layered hexagonal (held flat) Al0.75Sc0.25N with Zr on 6.25% of the cation sites and compensating vacancies on 2.08% of the cation sites (clamped to the wurtzite phase's (0001) plane at -1% biaxial strain, one quasi-random Al32Sc12Zr3N48 cell) was studied in r2SCAN+rVV10 (remark: not checked against measurements), where its energy referenced to the wurtzite film equals 258.0 meV per formula unit.
layered hexagonal (held flat) GaN with In on 8.33% of the cation sites (clamped to the wurtzite phase's (0001) plane at +3% biaxial strain, one quasi-random Ga44In4N48 cell) was studied in HSE06 on r2SCAN+rVV10 geometries (remark: not checked against measurements), where its energy referenced to the wurtzite film equals 434.0 meV per formula unit.
(Mg, Si) co-doped layered hexagonal AlN with 16.7% Mg and 16.7% Si on the cation sites, layers held flat (in-plane cell vectors of the wurtzite phase's (0001) plane scaled by -2% biaxial strain, one special quasi-random Al32Mg8Si8N48 cell) was studied in r2SCAN+rVV10 (remark: not checked against measurements), where its energy referenced to the wurtzite film equals 577.0 meV per formula unit.
layered hexagonal (held flat) AlN with Mg on 16.7% of the cation sites and Ti on 16.7% of the cation sites (clamped to the wurtzite phase's (0001) plane at +1% biaxial strain, one quasi-random Al32Mg8Ti8N48 cell) was studied in LDA (remark: not checked against measurements), where its energy referenced to the wurtzite film equals 146.2 meV per formula unit.
(Zn, Ti) co-doped layered hexagonal GaN with 16.7% Zn and 16.7% Ti on the cation sites, layers held flat (in-plane cell vectors of the wurtzite phase's (0001) plane scaled by -2% biaxial strain, one special quasi-random Ga32Zn8Ti8N48 cell) was studied in LDA (remark: not checked against measurements), where its energy referenced to the wurtzite film equals 515.4 meV per formula unit.
layered hexagonal (held flat) GaN with Lu on 33.3% of the cation sites (clamped to the wurtzite phase's (0001) plane at +2% biaxial strain, one quasi-random Ga32Lu16N48 cell) was studied in LDA (remark: not checked against measurements), where its energy referenced to the wurtzite film equals 240.5 meV per formula unit.
Within HSE06 on r2SCAN+rVV10 geometries, layered hexagonal (held flat) GaN with In on 16.7% of the cation sites (clamped to the wurtzite phase's (0001) plane at +2% biaxial strain, one quasi-random Ga40In8N48 cell) (remark: not checked against measurements) is found to have an energy referenced to the wurtzite film of 463.5 meV per formula unit.